Calculated properties

Calculations on Ge substituting for As in Sr3As2 in P-3m1 (1 in 12) with r2SCAN yield a net spin moment of the cell of 1.002 μB and a largest spin moment on one atom of 0.234 μB.
Calculations on a substitutional Sc impurity at the Ba site in Ba$_2$LaNbO$_6$ in C2/m (1 of 6 replaced) with r2SCAN yield a net spin moment of the cell of 1 μB and a largest spin moment on one atom of 0.214 μB.
With r2SCAN, we obtain for a substitutional Mo impurity at the Te site (site 3 of 5) in In$_7$Te$_{10}$ in R32 (1 of 20 replaced) a net spin moment of the cell of 4 μB and a largest spin moment on one atom of 3.486 μB.
Calculations on a neutral vanadium-on-Ac antisite defect in AcZn$_2$VN$_4$ in I$\bar{4}$2m (32-atom supercell) with AM05+U yield a net spin moment of the cell of 1.999 μB and a largest spin moment on one atom of 1.818 μB.